We ran HSE06 on TlCuFeF6 (thallium copper iron fluoride) in C2 and found that its largest sphere-integrated Fe moment magnitude is 4.07 μ_B, its largest sphere-integrated Cu moment magnitude is 0.82 μ_B and its largest sphere-integrated F moment magnitude is 0.12 μ_B.
When VBaOF4 in Pca21 is calculated with r2SCAN+U, the formation enthalpy is -3.51 eV per atom.
We ran r²SCAN on the Ca-Pt-Ga compound Ca3Pt2Ga2 in Pbcm and found that its density of states at the Fermi energy including spin-orbit interaction is 0.39 per eV per atom.
When Y3ZrAl8 in P3m1 is calculated with r²SCAN, the L* value is 79, the CIE 1976 a* coordinate is 0.00, the CIELAB b* is 1 and the chroma C* is 1.